* titanium tungsten carbide (Ti$_{3}$W$_{3}$C$_{5}$) [Cm], hafnium replacing titanium (site 1 of 2), 1/9 substitution: GGA-PBEsol lattice parameter along the a axis 5.273 Å, cell length b 9.138 Å, unit-cell parameter c 5.299 Å, average nearest-neighbor distance at the 5-coordinate dopant site 2.186 Å, relative variation of the volume per atom 1.313 %